DFT results

We ran hybrid DFT (HSE06) on the magnesium vanadium oxide MgV2O6 (C2/m) (-0.8% (010) biaxial strain) and found that its calculated Eg is 4.28 eV. When LaAuZnGa2 (I-4m2) is calculated with HSEsol, the calculated Eg is 0.00 eV. We ran hybrid DFT (HSE06) on the magnesium lead sulfide Mg2Pb3S5 (R-3m) (+2% [1-100] uniaxial strain, lateral dimensions fixed) and found that its calculated Eg is 0.85 eV. We ran hybrid DFT (HSE06) on the actinium aluminum telluride AcAlTe2 (P21/m) and found that its calculated Eg is 1.36 eV. When ordered Cd0.25Hg0.5Zn0.25S (Cm) (uniaxial strain ∥ [100]: -1%) is calculated with hybrid DFT (HSE06), the calculated Eg is 1.35 eV. When ordered Mg0.5Cd0.25Zn0.25Te0.5Se0.5 (Pmm2) is calculated with hybrid DFT (HSE06), the calculated Eg is 2.16 eV. When Au2SbAsS4 (P1) (-1% (010) biaxial strain) is calculated with hybrid DFT (HSE06), the calculated Eg is 1.73 eV. We ran DFT (PBEsol) on the V-Au compound VAu7 (Fm-3m) and found that its calculated Eg is 0.00 eV. Experimentally, unstrained V2O5 (Pmmn) has a band gap of 2.2 eV (indirect). We ran DFT (r2SCAN) on α-V2O5 (Pmmn) (+1.5% biaxial strain in the (100) plane) and found that its calculated Eg is 2.29 eV. Experiment gives ZnO (P63mc) a band gap of 3.44 eV. We ran DFT (LDA) on wurtzite ZnO and found that its calculated Eg is 0.74 eV. We ran r2SCAN-L on Mg2Cu3As (R-3m) and found that its calculated Eg is 0.00 eV. We ran DFT (LDA) on ordered In0.5Ga0.5S0.5Te0.5 (Pm) and found that its calculated Eg is 0.73 eV. We ran hybrid DFT (HSE06) on Sc2SnSe2S2 (Cm) and found that its calculated Eg is 0.86 eV. We ran LAK on WGeSi (P4/mmm) and found that its calculated Eg is 0.00 eV. When Ti6ZnSi (P-6m2) is calculated with DFT (PBEsol), the calculated Eg is 0.00 eV. We ran hybrid DFT (HSE06) on Pd4Pt2Ge3 (Amm2) and found that its calculated Eg is 0.00 eV. When the magnesium thallium iodide MgTlI3 (P21/m) is calculated with DD-RSH-CAM, the calculated Eg is 3.81 eV. When the zinc gallium oxide Zn2Ga2O5 (R3m) (with the lattice vectors of Cd2Ga2O5) is calculated with HSE12, the calculated Eg is 2.81 eV. When the hafnium copper selenide HfCu3Se4 (P-43m) is calculated with HSEsol, the calculated Eg is 0.00 eV. When Na4H4TeSSe2 (Cm) is calculated with DFT (PBEsol), the calculated Eg is 2.48 eV. We ran HISS on Sn3As2Se6 (P-3) (remark: doubtful) and found that its calculated Eg is 0.60 eV. Experiment gives As2O3 (monoclinic, P21/c) at ambient pressure a band gap of 4.0 eV. When As2O3 (P31c) (at 7.5 GPa) is calculated with HISS, the calculated Eg is 4.14 eV. When SrW2O6 (C2/m) is calculated with HISS+SOC, the calculated Eg is 3.08 eV. We ran vdW-DF3-opt2 on the Zr-Au-In compound ZrAuIn (F-43m) ((111)-plane biaxial strain: -2.25%, cell clamped out of plane) and found that its calculated Eg is 0.40 eV. We ran DFT (r2SCAN) on CsBr3 (R-3m) and found that its calculated Eg is 2.32 eV. When Na7TaO6 (R3) is calculated with DFT (PBEsol), the calculated Eg is 2.74 eV. We ran DFT (r2SCAN) on the molybdenum niobium nitride MoNb5N6 (P-6m2) and found that its calculated Eg is 0.00 eV. We ran r2SCAN+D4 on ordered Cd0.4Hg0.4Zn0.2S (R3m) (-0.75% (0001) biaxial strain) and found that its calculated Eg is 0.59 eV. We ran hybrid DFT (HSE06) on the cesium silver palladium oxide CsAgPdO2 (C2/m) and found that its calculated Eg is 1.34 eV. When the manganese hafnium antimonide MnHfSb2 (P-3m1) is calculated with DFT (PBEsol), the calculated Eg is 0.00 eV. When the hafnium vanadium tungsten silicide HfVWSi6 (Fmm2) is calculated with hybrid DFT (HSE06), the calculated Eg is 0.00 eV. We ran DFT (r2SCAN) on the scandium aluminum nitride Sc2AlN3 (P-3m1) (+2.4% (0001) biaxial strain) and found that its calculated Eg is 0.74 eV.